{"compound": "SrSb2Te4", "space_group": "P3121", "method": "r2SCAN+rVV10", "density ρ [g/cm3]": 5.27, "energy relative to competing phases [meV per atom]": 53, "cohesion energy [eV/atom]": 3.13}
{"compound": "MgGa2TiO6 (magnesium gallium titanium oxide)", "space_group": "#148", "method": "r2SCAN", "density ρ [g/cm3]": 5.14, "energy relative to competing phases [meV per atom]": 32, "cohesion energy [eV/atom]": 5.55}
{"compound": "Sr3Cr2O6 (strontium chromium oxide)", "space_group": "#139", "method": "r2SCAN+U", "density ρ [g/cm3]": 5.11, "energy relative to competing phases [meV per atom]": 40}
{"compound": "BiCuVO6 (bismuth copper vanadium oxide)", "space_group": "#1", "method": "r2SCAN+rVV10", "density ρ [g/cm3]": 6.10, "energy relative to competing phases [meV per atom]": 55, "cohesion energy [eV/atom]": 4.77, "DOS at the Fermi level [per eV per atom]": 0.05}
{"compound": "Ba3Ru2P4 (barium ruthenium phosphide)", "space_group": "#4", "method": "r2SCAN", "density ρ [g/cm3]": 5.19, "energy relative to competing phases [meV per atom]": 44, "cohesion energy [eV/atom]": 4.69, "DOS at the Fermi level [per eV per atom]": 0.24}
{"compound": "W3Ni", "space_group": "Ibam", "method": "r2SCAN", "density ρ [g/cm3]": 17.42, "energy relative to competing phases [meV per atom]": 44, "cohesion energy [eV/atom]": 7.12, "DOS at the Fermi level [per eV per atom]": 0.41}
{"compound": "intermetallic Ni2Pd3Au", "space_group": "#38", "method": "r2SCAN", "density ρ [g/cm3]": 12.51, "energy relative to competing phases [meV per atom]": 38, "cohesion energy [eV/atom]": 4.18, "DOS at the Fermi level [per eV per atom]": 0.85}
{"compound": "V4Si (vanadium silicide)", "space_group": "#31", "method": "r2SCAN", "density ρ [g/cm3]": 5.92, "energy relative to competing phases [meV per atom]": 48, "cohesion energy [eV/atom]": 5.04, "DOS at the Fermi level [per eV per atom]": 0.82}
{"compound": "CrTh2N4 (chromium thorium nitride)", "space_group": "#139", "method": "PBEsol", "density ρ [g/cm3]": 10.85, "energy relative to competing phases [meV per atom]": -15, "DOS at the Fermi level [per eV per atom]": 0.31}
{"compound": "K3Ir2O6F3", "space_group": "#167", "method": "r2SCAN", "density ρ [g/cm3]": 5.03, "cohesion energy [eV/atom]": 4.07}
{"compound": "LaAu2InO4 (lanthanum gold indium oxide)", "space_group": "#2", "method": "r2SCAN", "density ρ [g/cm3]": 9.46}
{"compound": "wurtzite manganous oxide", "space_group": "#186", "method": "r2SCAN+U", "density ρ [g/cm3]": 4.43, "energy relative to competing phases [meV per atom]": -57, "experiment": "MnO (Fm-3m): density 5.39 g/cm³ (single crystal, 298 K)"}